Simulation summary

formula; space group; system; functional; remark; result
Pb6Se3TeS2; C2/m; -; mBJ; -; hole effective mass mh* harmonically averaged over directions 0.165 m₀
Ba2ScO3F; P4/nmm, no. 129; under uniaxial strain of -1.6% in the [001] direction; HSE; without LO-TO splitting; highest optical phonon frequency at Γ 614 cm-1
Nb-Rh compound NbRh; P4/mmm, no. 123; (100) biaxial strain, ε = +0.8%; r²SCAN; -; lowest zone-center optical phonon frequency (negative if imaginary) 149.0 cm-1
Cd2SnSeS3; Cm, no. 8; -; r²SCAN; -; "average distance from Se to its 3 nearest neighbors 2.614 Å; average distance from S to its 3 nearest neighbors 2.505 Å"